DFT results

Compound  Space group  Theory  Energy relative to the Fm-3m structure [meV/atom]
Cu₂Te (copper(I) telluride)  C2/c, No. 15  PET-OMAD-S (machine-learned potential)  70.75